Calculated properties

[DFT-r2SCAN] orthorhombic S4Y6Zn (Cmcm, orthorhombic): formation enthalpy = -1.75 eV per atom
[DFT-r2SCAN] hexagonal Ag2AsBa2Ge (P-6m2, hexagonal): mass density = 6.19 g/cm³, E_hull (compound itself excluded from the hull) = 42 meV/atom, cohesive energy Ec = 3.45 eV per atom
[the study of doping limits (r2SCAN+rVV10, against HSE06's band edges)] Cs2Nd2Se3S (R-3m): p-type doping limit above the VBM = -0.09 eV, n-type Fermi-level limit below EC = -0.80 eV, higher of the two doping limits, each measured into the gap from its band edge = -0.09 eV
[r2SCAN+rVV10] GeS (P21/m): E_hull (compound itself excluded from the hull) = 37 meV/atom
[DFT-HSE06] triclinic AuNa23O36Si12 (P1, triclinic): volume per atom = 13.0 Å³/atom
[DFT-r2SCAN] orthorhombic silicon carbide (SiC) (Pnnm, orthorhombic): formation enthalpy = -0.26 eV per atom; vs experiment: SiC (β, cubic, F-43m): formation enthalpy -0.338 eV/atom (298 K)
[DFT-r2SCAN] rock-salt AsPa, (100) surface: WF = 3.18 eV
[RPBE] Co4Ga3Sn (Im-3m), (110) surface: H adsorption energy (RPBE) = -0.10 eV
[DFT-r2SCAN] hexagonal C27W26 (P-6m2, hexagonal), H_i: H–host binding energy for a single guest atom = 0.36 eV, volume occupied by a single inserted H atom = 1.3 Å³, change in total cell magnetisation on addition of one hydrogen atom = 0.00 Bohr magnetons
[DFT-r2SCAN] orthorhombic B5SiZr3 (Cmcm, orthorhombic): volume per atom = 11.6 Å³/atom
[HSE06 with spin-orbit coupling where it matters, at 300 K] rhombohedral AgLaO2 (R-3m, rhombohedral): density of states effective mass for electrons mde with the HSE06 hybrid functional = 1.75 m_e
[DFT-HSE06] Na2CuN (P-3m1): calculated minimum direct band gap = 1.15 eV